Calculated properties

| formula | space group | system | functional | result |
|---|---|---|---|---|
| MgPSe3 | R-3 | sheet, 3 layers | MVS | theoretical direct band gap 2.774 eV |
| SrRh2B2N | #139 | - | AM05 | electronic density of states near the Fermi level (within about 0.4 eV) 0.305 states/eV per atom |